NaCaAlSi₂O₇ [Cmm2] | r2SCAN | magnetic moment per atom: 0.00 μ_B/atom
MgAs₂ [I4₁22], Sn_As defect | the study of a defect (r2SCAN, along one configuration coordinate) | full width at half height of the defect luminescence band at 300 K: 0.25 eV | Huang–Rhys parameter S of the defect center: 9.1
Sr₂TiO₄(111) [Pbam] | r2SCAN (remark: the crystal distorts in a learned potential) | electron affinity Eea calculated with a semilocal XC functional: 0.67 eV | IE (semilocal DFT): 3.74 eV
CsPrSe2 [R-3m] | an optimally tuned hybrid (PBE-based) (remark: 4f levels left out) | theoretical direct–fundamental bandgap difference (optimally tuned hybrid functional): 0.55 eV | tuned short-range exact-exchange mixing parameter: 35.3 % | second central moment of the Wannier function used in the tuning procedure: 2.95 Å²
AlSbO3 [R-3] | HSE06 | theoretical band gap: 3.86 eV
Bi₃Ta₁₂O₃₂(AsO₄) [Cm], (110) slab | r2SCAN | surface energy σ: 1.00 J/m^2
ordered GeTe₀.₅S₀.₅ [P2₁/m] | r2SCAN+rVV10 | magnetic moment per atom: 0.00 μ_B/atom
SrZn₂O₃ [Immm] | r2SCAN | mass per unit volume: 5.99 g cm⁻³ | energy relative to competing phases: 33 meV/atom | crystal binding energy relative to isolated atoms: 4.27 eV per atom
ordered Ga₀.₈₇₅Al₀.₁₂₅As [F4̄3m], Zn_Al defect | the study of a defect (r2SCAN, against HSE06's band edges) | formation energy of the defect with the Fermi level at mid-gap, under growth conditions that favour it: -0.15 eV | defect formation energy at mid-gap on the lowest-energy site under the most favorable growth conditions: -0.15 eV
Zr₃Ti₂Si₃(0001) [P6₃/mcm] | r2SCAN | surface energy σ: 1.97 J/m^2
scheelite-type NaDyW₂O₈ [I4̄] | r2SCAN | STH level depth: 1.72 eV | hole self-trapping energy: 0.509 eV
CaNi5Si3 [Cmcm], (001) surface | r2SCAN (remark: on (001), with the saddle 0.26 eV below the gas) | r2SCAN activation energy for CO dissociation from the gas phase: 0.00 eV
Pt₃CuAl [Cmcm] | r2SCAN | incompressibility: 226 GPa
Mg₆NiO₈ [Fm3̄m], In_Ni defect | the study of a defect (r2SCAN, against HSE06's band edges, with one trapped carrier's self-interaction removed) | formation energy of the defect with the Fermi level at mid-gap, under growth conditions that favour it: 2.77 eV | defect formation energy at mid-gap on the lowest-energy site under the most favorable growth conditions: 2.77 eV
Ba₂(O₂)F₂(203̄) [C2/m] | r2SCAN | surface energy σ: 0.46 J/m^2
TcCo₂Ga₄(011̄5) [R3̄m] | RPBE | carbon adsorption energy calculated with the RPBE functional: 2.33 eV
cubic BaSnO3 [Pm-3m] | PBE0 | theoretical band gap: 3.33 eV; vs observed: band gap = 3.1 eV (perovskite)
Ag2HgGeSeS3 [Cm], Cr on Ag's site | r2SCAN, against HSE06's band edges | donor ionisation energy (EC − ED): 0.04 eV | distance of the deepest charge transition level from the closer band edge: 0.28 eV | defect emission peak energy: 0.55 eV | classical carrier capture barrier ΔEb: 0.36 eV
ErAgSn [P63mc], (0001) surface | r2SCAN | surface energy σ: 1.38 J/m^2
Ti₄MoTe₄ [I4/m], no spin | r2SCAN | E_f: -0.72 eV per atom
β-Ti₆Sn₅ | r2SCAN (remark: the magnetic order is undecided) | magnetic moment per atom: 0.00 μ_B/atom
Nd₃Si₆N₁₁ [P4bm] | r2SCAN | atomic volume: 12.3 A^3/atom
HgGa₂Se₂(0001) [R3̄m] | r2SCAN+rVV10 | electron affinity Eea calculated with a semilocal XC functional: 4.13 eV | IE (semilocal DFT): 5.47 eV
theta-CuGa₂(102) | r2SCAN | surface energy σ: 1.01 J/m^2